DFT results

WTaGe$_2$Si$_2$ (100) surface (C2/m), 12.3 Å film | r²SCAN (remark: doubtful: it includes the strain energy of another functional's geometry) | surface formation energy 1.81 J/m2
FeMnTe$_2$ (10$\bar{1}$0) surface (P$\bar{3}$m1), 7.0 Å film | GGA-PBEsol | surface formation energy 0.75 J/m2
MoHfP$_2$ (010) surface (Imm2), 6.8 Å film | GGA-PBEsol (remark: doubtful: it includes the strain energy of another functional's geometry) | surface formation energy 2.28 J/m2
Co$_2$FeSi$_6$ (10$\bar{1}$0) surface (P$\bar{3}$m1), 13.0 Å film | GGA-PBEsol (remark: doubtful) | surface formation energy 2.13 J/m2
ordered Mg$_{0.5}$Zn$_{0.5}$O (11$\bar{2}$0) surface (R3m), 9.8 Å film | SevenNet-0 (machine-learned potential) | surface formation energy 1.13 J/m2
Ta$_2$ZrC$_3$ (010) surface (Immm), 6.8 Å film | r²SCAN (remark: doubtful: it includes the strain energy of another functional's geometry) | surface formation energy 1.59 J/m2
Sc$_3$Y$_2$N$_5$ (010) surface (Immm), 7.0 Å film | PET-OMat-S (machine-learned potential) | surface formation energy 1.05 J/m2
IrTiO$_4$ (010) surface (Cmmm), 13.0 Å film | GGA-PBE | surface formation energy 0.79 J/m2
HgCd$_2$Te$_3$ (100) surface (I$\bar{4}$m2), 7.1 Å film | LDA (remark: doubtful: it includes the strain energy of another functional's geometry) | surface formation energy 0.39 J/m2
ordered Ga$_{0.4}$Al$_{0.6}$As$_{0.2}$Sb$_{0.8}$ (11$\bar{2}$0) surface (R3m), 6.4 Å film | GGA-PBEsol | surface formation energy 0.63 J/m2
TaMo (Pm-3m), (110) surface, 13.6 Å film | EAM (force field) | surface formation energy 2.16 J/m2
iron diarsenide (FeAs$_2$) (Pnnm), (010) facet, 8.8 Å film | PET-OMat-S+D3(BJ) (machine-learned potential) | surface formation energy 1.74 J/m2
ZrSiC$_2$ (11$\bar{2}$0) surface (P3m1), 5.0 Å film | LDA (remark: doubtful: it includes the strain energy of another functional's geometry) | surface formation energy 1.98 J/m2
Ga$_2$Ca (10$\bar{1}$0) surface (P6$_3$/mmc), 3.9 Å film | GGA-PBE | surface formation energy 0.92 J/m2
fcc iridium (110) surface (Fm$\bar{3}$m), 12.2 Å film | GGA-PBEsol | surface formation energy 3.34 J/m2
AlMo$_2$Li$_3$O$_6$ (100) surface (C2/m), 4.5 Å film | LDA | surface formation energy 2.72 J/m2